Computed values

MnCr2TeO8 [Cmmm]
functional: r2SCAN with spin–orbit coupling
magnetic anisotropy constant K: 0.22 MJ/m³
magnetocrystalline energy: 0.056 meV per magnetic atom

trigonal In2Ti3V [P-3m1, trigonal]
functional: r2SCAN with spin–orbit coupling
magnetic anisotropy constant K: -0.13 MJ/m³
magnetocrystalline energy: -0.087 meV per magnetic atom

monoclinic FeNiPd [C2/m, monoclinic]
functional: r2SCAN with spin–orbit coupling
magnetic anisotropy constant K: 0.74 MJ/m³
magnetocrystalline energy: 0.087 meV per magnetic atom
μ₀H_a: 1.5 T
magnetic hardness parameter: 0.77
theoretical maximum energy product: 310 kJ/m³

monoclinic BiF5Mn [C2/c, monoclinic]
functional: r2SCAN with spin–orbit coupling
magnetic anisotropy constant K: 0.046 MJ/m³
magnetocrystalline energy: 0.026 meV per magnetic atom